PBEsol ΔSCF on r2SCAN+rVV10 geometries gives a C atom (in CO; bonded to O, and to Ru of the surface) of reacted COS (split into CO (on Ru) and S (on Ru)) on clean (0001) surface of ruthenium (adsorbed at a surface density of 0.99 × 10¹⁴ per cm²) (remark: not checked against measurements; other products may be lower) a C 1s core-electron binding energy shift (ΔCEBE) from the C with bonded neighbours O and S in COS vapour, once the pre-adsorption work function is added to the surface value of -4.41 eV.